Computed values

At the r2SCAN+rVV10 level, the reaction SnCl4(g) → SnCl3* + Cl* (dissociative adsorption) at two top atoms that surface each other across a trough (bare Si and bare Si) on otherwise H-covered Si(110) (1.25 nm² cell) shows a length of the new Sn-Si bond in the product of 2.63 Å and a length of the new Cl-Si bond in the product of 2.09 Å.